With PBE0-D3(BJ), we obtain for gaseous Y(SMe)3 a R(Y-S), central atom-ligand of 2.531 angstrom, an IAO atomic charge at the Y centre of 1.06 e and a QTAIM charge on the central Y of 1.98 e.
With ωB97X-D3(BJ), we obtain for gaseous YS⁻ (singlet, anion of: yttrium monosulfide) an Y-S internuclear distance of 2.323 angstrom.